First-principles data

Task: estimate the r2SCAN+rVV10 result for monoclinic Cu₂Fe₂S₅W (P2₁/c).
Answer: E_f -0.52 eV atom⁻¹

Q: What does DFT-r2SCAN give for Ru4B (P63/mmc)?
A: The E_f is 0.09 eV atom⁻¹.

Task: estimate the r2SCAN+rVV10 result for trigonal Nb₂Ni₃P₄ (P-3m1).
Answer: E_f -0.77 eV atom⁻¹

Task: estimate the DFT-r2SCAN result for Ca2ZnIrO6 (P21/c).
Answer: E_f -2.02 eV atom⁻¹

Q: What does r2SCAN+rVV10 give for bismuthinite (Bi2S3) (Pnma)?
A: The E_f is -0.44 eV atom⁻¹.
When Bi2S3 (Pnma) is measured, the formation enthalpy is -143.1 kJ/mol, or -0.2966 eV/atom (orthorhombic, 298 K).

Task: estimate the DFT-r2SCAN result for orthorhombic CTaTi₂ (Fddd) (without spin polarization).
Answer: E_f -0.42 eV atom⁻¹

Q: What does DFT-r2SCAN give for tetragonal LaSiSr₂ (I4/mmm)?
A: The E_f is -0.22 eV atom⁻¹.

Q: What does DFT-r2SCAN give for tetragonal Co₄GeMn₂P (P4/mmm)?
A: The E_f is -0.32 eV atom⁻¹.